Al₃Cu₃Ni₂Pd₄ (P3m1); GGA-PBEsol; E_form: -0.44 eV atom⁻¹
Sr2TaNO3 (Immm), at 8 GPa; HSE; V/N: 14.0 Å^3/atom
BrCl₅Cs₂Sn (I4mm); GGA-PBEsol; theoretical bandgap energy: 2.18 eV
FeIr₂Mo (P4/mmm), uniaxial [001] strain of +2.4%; HSE; theoretical bandgap energy: 0.00 eV
AsGaSZn (R3m), biaxially strained by +1.6% in the (0001) plane, cell otherwise fixed; WC; theoretical bandgap energy: 0.69 eV
BaSrCo4O8 (P-3); MACE-MPA-0 (machine-learned potential); V/N: 14.8 Å^3/atom
HfO₈P₂Sr (P-3m1); MACE-MPA-0+D3(BJ) (machine-learned potential); E_form: -3.06 eV atom⁻¹
silver(I) dicyanamide (Pnma), at 6 GPa; r²SCAN; maximum first-shell bond length around carbon: 1.285 Å; relative volume variation: -17.79 %
In3GaAl2Sb6 (C222); evGW@r2SCAN; theoretical lowest direct band-gap energy E_dir: 1.007 eV
scandium orthotantalate (Cmmm); GGA-PBEsol; maximum first-shell bond length around scandium: 2.144 Å
CH₃Cl₃Sn (Pnma), +1.2% [001]/[010] shear strain; GLLB-SC; conduction-band effective mass: 0.88 m₀
rock-salt barium monoxide (Fm-3m), +4.5% [001]/[110] shear strain; GGA-PBEsol; total energy per atom referenced to zero strain: 4.595 meV per atom; shear stress σs: 1.563 GPa
Nb3Si2 (P4/mbm), -2% biaxial strain in the (110) plane; r²SCAN; lattice parameter a: 6.707 Å; c lattice constant: 3.433 Å; density ρ: 7.206 g/cm^3; average nearest-neighbor distance ⟨dNN⟩: 2.512 Å; shortest Si–X distance (X in the first shell): 2.369 Å; maximum first-shell bond length around silicon: 2.670 Å
VSe (P63/mmc), +1.2% biaxial strain in the (10-10) plane; GGA-PBEsol (remark: not the ground state); DOS within ~0.2 eV of EF: 0.986 states/eV per atom; Fermi-surface average of vF: 2.216 10⁵ m/s; spin polarization ratio near the Fermi energy: 47.92 %; largest atomic spin magnetic moment: 1.857 μ_B; total energy per atom referenced to zero strain: 1.926 meV per atom; direction-averaged in-plane stress σip (positive for tension): 1.524 GPa
Ag₂GaPdSc₄ (R-3m); MACE-MPA-0 (machine-learned potential) (remark: without LO-TO splitting); highest optical phonon frequency at Γ: 184 1/cm
BaO₆SrZr₂ (Imm2), uniaxial [100] strain of +2%; r²SCAN; conduction-band effective mass: 0.70 m₀
Al₂MgO₆Sn (P-3m1); SCAN0; photon energy at which the absorption coefficient reaches 10 μm⁻¹: 7.159 eV; spectral reflectance at 589 nm: 6.949 %; real part of the complex refractive index at 589 nm: 1.716; extinction coefficient k at 589 nm: 0.000; real part of the complex refractive index at 193 nm: 1.845; extinction coefficient k at 193 nm: 0.083
C6H8N2O2Se (P21/c); HSE06+D3(BJ); theoretical lowest direct band-gap energy E_dir: 3.875 eV
Cu₅MgSn (P4/mmm), in the unit cell of MgPt₅Sn; HSE; theoretical bandgap energy: 0.00 eV
Pd₂PtW (I4/mmm); PBEsol+DMFT; largest local d moment surviving at long times in the paramagnet: 0.010 μ_B; largest unscreened (instantaneous) d-shell local moment: 0.788 μ_B; m*/m_band: 1.010
InLi₂Pr (Fm-3m); SevenNet-l3i5 (machine-learned potential) (remark: without LO-TO splitting); highest optical phonon frequency at Γ: 288 1/cm
CuNi₄Pt₃ (I4/mmm), at 15 GPa; rVV10; DOS within ~0.2 eV of EF: 1.543 states/eV per atom; spin polarization ratio near the Fermi energy: -45.16 %; largest atomic spin magnetic moment: 0.584 μ_B
Cs2CaZn2S4 (C2/m); HSE; theoretical lowest direct band-gap energy E_dir: 3.591 eV; direction-averaged hole mass mh (harmonic mean): 0.842 m₀
InPd₃Sn₂ (P-6m2), at 3 GPa; GGA-PBEsol; V/N: 19.6 Å^3/atom